First-principles data

* beta-trisilicon tetranitride [P6₃/m], interstitial tantalum (Taᵢ), charge +3, spin 1, about S6 symmetry, nucleus: N with 3 Si at 1.72 to 1.75 Å, 3.25 Å from the atom with the most spin, mean of 6 alike: HSE06 principal ¹⁴N hyperfine value (smallest in size) 0.44 MHz, principal ¹⁴N hyperfine value (middle in size) 0.45 MHz, principal ¹⁴N hyperfine value (largest in size) 1.76 MHz, core-polarization part of the isotropic ¹⁴N hyperfine coupling -0.28 MHz